DFT results

With optB86b-vdW, we obtain for hafnium incorporated on the zirconium sublattice (Hf_Zr) in hexagonal zirconium vanadium boride ZrVB4 in P6/mmm (1/4 substitution) a R(589 nm) of 50.75 %, an index of refraction n for 589 nm light of 2.758, a 589 nm extinction coefficient of 2.877, an index of refraction n for 193 nm light of 2.330 and a 193 nm extinction coefficient of 1.763.